Calculated properties

Cs5TlF6 [C2/m, No. 12]; DFT-r2SCAN; average volume per atom 26.1 Å³ per atom
Ba3Au2Zn [Pnma, No. 62]; DFT-r2SCAN; average volume per atom 34.7 Å³ per atom
MgZr6N [P-1, No. 2]; DFT-r2SCAN; average volume per atom 20.9 Å³ per atom
KSrNpO4 [I4mm, No. 107]; DFT-r2SCAN; average volume per atom 17.3 Å³ per atom
RbLuTe2 [P63/mmc]; r2SCAN+rVV10; average volume per atom 35.4 Å³ per atom
MnFe5Pt6 [Cmmm, No. 65]; DFT-r2SCAN; average volume per atom 14.0 Å³ per atom
Ba2Bi2Se5 [Ima2, No. 46]; r2SCAN+rVV10; average volume per atom 34.6 Å³ per atom
ScMnRh2 [P4/mmm, No. 123]; DFT-r2SCAN; average volume per atom 15.3 Å³ per atom
Ca4Ga3Al [Pmm2, No. 25]; DFT-r2SCAN; average volume per atom 26.2 Å³ per atom
Cs2Ce2YS6 [C2/m, No. 12]; r2SCAN+rVV10; average volume per atom 32.3 Å³ per atom
Rb2CrCl2F4 [I4/mmm]; r2SCAN+U; average volume per atom 20.6 Å³ per atom
Sr2GdTaO6 [P21/c]; DFT-r2SCAN; average volume per atom 14.3 Å³ per atom
Sc9Al3O2 [P-3m1, No. 164]; DFT-r2SCAN; average volume per atom 18.3 Å³ per atom
Cu2SbTe [P-6m2, No. 187]; DFT-r2SCAN; average volume per atom 19.9 Å³ per atom
NbV2 [Fd-3m, No. 227]; DFT-r2SCAN; average volume per atom 15.1 Å³ per atom
Ca2InGe2 [P4/mbm]; DFT-r2SCAN; average volume per atom 24.0 Å³ per atom
SrMgPtGe2 [I-4m2]; DFT-r2SCAN; average volume per atom 20.5 Å³ per atom
BiSbS3 [C2/m, No. 12]; r2SCAN+rVV10; average volume per atom 25.5 Å³ per atom
Sr3PtI3 [P2_1/m, No. 11]; r2SCAN+rVV10; average volume per atom 38.3 Å³ per atom
RbBaPS4 [Pnma, No. 62]; r2SCAN+rVV10; average volume per atom 27.5 Å³ per atom
Mg3AuZn [Imma, No. 74]; DFT-r2SCAN; average volume per atom 20.1 Å³ per atom
Sr8PtAgAu2 [P2/m, No. 10]; DFT-r2SCAN; average volume per atom 41.2 Å³ per atom
Y3Sc [Imm2, No. 44]; DFT-r2SCAN; average volume per atom 31.5 Å³ per atom
SrY [P4/nmm]; DFT-r2SCAN; average volume per atom 43.5 Å³ per atom
Cs2K4Zn2O5 [C2/m, No. 12]; DFT-r2SCAN; average volume per atom 21.0 Å³ per atom
K3GdCl6 [P2_1/c, No. 14]; r2SCAN+rVV10; average volume per atom 30.3 Å³ per atom
Ti4Ta2Nb [P-1]; DFT-r2SCAN; average volume per atom 17.6 Å³ per atom
EuMg2OsH8 [P-3m1, No. 164]; DFT-r2SCAN; average volume per atom 10.1 Å³ per atom
Li3Sn2Cl7 [Cmc2_1, No. 36]; DFT-r2SCAN; average volume per atom 24.2 Å³ per atom
CoCrSe3 [Cmc2_1, No. 36]; DFT-r2SCAN; average volume per atom 18.4 Å³ per atom
TlAgTeO3 [Iba2, No. 45]; r2SCAN+rVV10; average volume per atom 17.4 Å³ per atom
Ba4Ru3O10 [I4/mmm, No. 139]; DFT-r2SCAN; average volume per atom 13.9 Å³ per atom